Simulation summary

| Crystal | Case | Functional | Remark | Result |
|---|---|---|---|---|
| ZnO (P63mc) at a doping level of 2.6×10²¹ cm⁻³ (6.25% substitution of Zn by Nb) | non-SOC calculation, ordered array of neutral impurities, host at its undoped r2SCAN lattice constants | LAK on r2SCAN geometries | not checked against measurements; one dopant per cell can't show mixed charge states | free-electron density normalized to the dopant density (n/N_dop) 1 |
| β-phase Ga2O3 (C2/m) at a doping level of 3.2×10²¹ cm⁻³ (Sn substituting for 8.33% of the Ga atoms) | periodic supercell, dopant charge state q = 0, site next to 6 O, undoped r2SCAN cell parameters, site point group m, SOC not included | r2SCAN meta-GGA | not checked against measurements | free-electron density normalized to the dopant density (n/N_dop) 1 |
| InGaZnO4 (space group R3m) doped with 1.4×10²¹ cm⁻³ H on 2.78% of the O sites | crystal with Ga and Zn in separate layers, periodic array of neutral dopants, site beside 1 Ga and 3 Zn, at the undoped r2SCAN lattice, site symmetry m, no spin-orbit coupling | LAK on r2SCAN geometries | not checked against measurements | free-electron density normalized to the dopant density (n/N_dop) 1 |
| Ia-3 In2O3 containing 1.9×10²¹ Zr atoms/cm³ in place of 6.25% of the In atoms | charge-neutral periodic doping, site bonded to 6 oxygen atoms, cell fixed to the undoped r2SCAN lattice, dopant site symmetry 2, no spin-orbit interaction | r2SCAN meta-GGA | not checked against measurements; another form is close in energy, and other methods may prefer it | free-electron density normalized to the dopant density (n/N_dop) 1 |
| InGaZnO4 (space group R3m) doped with 1.4×10²¹ cm⁻³ Al on 11.1% of the Zn sites | non-SOC calculation, crystal with distinct Ga and Zn layers, ordered array of charge-neutral dopants, undoped lattice constants from r2SCAN | TASK on r2SCAN geometries | not checked against measurements | free-electron density normalized to the dopant density (n/N_dop) 1 |
| ZnO (P63mc) at a doping level of 1.2×10²¹ cm⁻³ (2.78% substitution of Zn by Lu) | non-SOC calculation, ordered array of neutral impurities, host at its undoped r2SCAN lattice constants | HSE06 on r2SCAN geometries | not checked against measurements | free-electron density normalized to the dopant density (n/N_dop) 1; calculated bandgap of the undoped material 2.514 eV |
| hexagonal SiC (4H, P6₃mc) containing 3.8×10²⁰ P atoms/cm³ in place of 0.781% of the Si atoms | charge-neutral periodic doping, quasicubic site bonded to 4 carbon atoms, cell fixed to the undoped r2SCAN lattice, dopant site symmetry 3m, no spin-orbit interaction | r2SCAN meta-GGA | not checked against measurements; another form is close in energy, and other methods may prefer it | free-electron density normalized to the dopant density (n/N_dop) 1 |
| 4H-SiC (P63mc) with As on 0.781% of the Si sites (3.8×10²⁰ cm⁻³) | periodic array of neutral dopants, site beside 4 C (quasi-cubic), at the undoped r2SCAN lattice, site symmetry 3m, no spin-orbit coupling | LAK on r2SCAN geometries | not checked against measurements; another form is close in energy, and other methods may prefer it | free-electron density normalized to the dopant density (n/N_dop) 1 |
| GaAs (F-43m) with Si on 3.12% of the Ga sites (6.9×10²⁰ cm⁻³) | periodic array of neutral dopants, at the undoped r2SCAN lattice, no spin-orbit coupling | r2SCAN meta-GGA | not checked against measurements | free-electron density normalized to the dopant density (n/N_dop) 1 |
| 3C-SiC (F-43m) at a substitutional Bi doping level of 7.6×10²⁰/cm³ (1.56% of C sites) | non-SOC calculation, ordered array of neutral impurities, host at its undoped r2SCAN lattice constants | HSE06 on r2SCAN geometries | not checked against measurements | free-electron density normalized to the dopant density (n/N_dop) 1; calculated bandgap of the undoped material 2.223 eV |
| 3C-SiC (F-43m) at a substitutional As doping level of 7.6×10²⁰/cm³ (1.56% of Si sites) | non-SOC calculation, ordered array of neutral impurities, host at its undoped r2SCAN lattice constants | TASK on r2SCAN geometries | not checked against measurements | free-electron density normalized to the dopant density (n/N_dop) 1 |
| β-phase Ga2O3 (C2/m) at a doping level of 1.6×10²¹ cm⁻³ (F substituting for 2.78% of the O atoms) | neutral dopant in a periodic supercell, site coordinated by 3 Ga (1 tetrahedral), undoped r2SCAN lattice parameters, C_s site symmetry, without SOC | LAK on r2SCAN geometries | not checked against measurements; another form is close in energy, and other methods may prefer it | free-electron density normalized to the dopant density (n/N_dop) 1 |